DFT results

Within ωB97X-D3(BJ), the gas-phase protolysis Rh(CH2CHCH2)(CO)2 + HCl → RhCl(CO)2 + CH3CHCH2 is found to have a Rh–C bond distance (reacting bond, first reactant) of 2.17 Å, a Mayer bond order (MBO) of the reactive Rh–C bond in the first reactant of 1.51, a q(Rh) (Hirshfeld, reactant 1) of 0.16 e, a R_H–Cl (reacting bond in reactant 2) of 1.28 Å and a Mayer bond order of the reacting H-Cl bond in the second reactant of 0.99.